At the derived from AMSET without the carriers' screening of phonons (r2SCAN's bands fitted to HSE06's, with spin-orbit coupling), and from the phonons' Boltzmann equation (r2SCAN+rVV10) level, monoclinic CuTeSeI in P2_1/c (temperature: 300) shows a figure of merit zT at 600 K and optimal hole doping, with κ_l scaled from its 300 K value of 0.78. At the derived from AMSET without the carriers' screening of phonons (r2SCAN's bands fitted to HSE06's, with spin-orbit coupling), and from the phonons' Boltzmann equation (r2SCAN+rVV10) level, rhombohedral In2HgTe4 in R3 (temperature: 300) shows a figure of merit zT at 600 K and optimal hole doping, with κ_l scaled from its 300 K value of 0.66.